Calculated properties

crystal; symmetry; theory; remark; enthalpy of formation [eV per atom]; measured
orthorhombic indium antimonide (InSb); No. 63; r2SCAN; -; -0.1; InSb (zincblende, F-43m): formation enthalpy -30.5 kJ/mol (300 K)
ferroelectric orthorhombic zirconia; -; PBE; doubtful; -3.4; ZrO2 (phase not stated): formation enthalpy -1080 kJ/mol (298 K)
orthorhombic InGaBN₃; No. 38; LDA; doubtful: it includes the strain energy of another functional's geometry; -0.2; -
monoclinic HgPtO₂; No. 14; PBEsol; -; -0.4; -
trigonal Ge₂VSbS₅; No. 156; LDA; -; -0.5; -
trigonal Na₂TeO; No. 157; PBE; -; -0.9; -
Hf3NbN4; Cmmm; PET-OMAD-S (machine-learned potential); -; -1.8; -
NbMoGa10; R-3; PBE; doubtful: it includes the strain energy of another functional's geometry; -0.1; -